* C occupying one Si site near the interface between (11-20)-oriented 4H-SiC and its SiO2 overlayer, at a depth of 2.3 Å in the 4H-SiC from interface 1, site bound to 4 C: HSE06 hybrid DFT (remark: one site in one model) M_tot (spin) for charge state 0 0.00 μ_B, length of the shortest bond formed by the C atom, with C, in the 0 charge state 1.617 Å, IAO charge on the carbon atom (q = 0) 0.09 e
* near-interface N_O plus H in an a-HfO2/a-InGa3Zn2O8 stack, in the amorphous InGa3Zn2O8, 2.3 Å away from interface 1: HSE06 hybrid DFT (remark: one site in one model) M_tot (spin) for charge state 0 0.00 μ_B
* Si on As's site with added H near the interface of Al2O3 on As-terminated In0.5Ga0.5As(001), 3.8 Å into the In0.5Ga0.5As from interface 1, the upper As-terminated (001) face of In0.5Ga0.5As against Al2O3: HSE06 hybrid DFT (remark: one site in one model; the passivant doesn't stay bonded at the defect; its depth differs with its charge) M_tot (spin) for charge state -1 1 μ_B, highest Hirshfeld atomic spin density, on As, q = -1 0.44 μ_B
* O on N's site with added H near the interface of Si3N4 on the polar faces of Al0.25Ga0.75N, depth 4.1 Å in Al0.25Ga0.75N from interface 1 between metal-polar (0001) Al0.25Ga0.75N and Si3N4: HSE06 hybrid DFT (remark: one site in one model) M_tot (spin) for charge state +1 1 μ_B, highest Hirshfeld atomic spin density, on Ga, q = +1 0.29 μ_B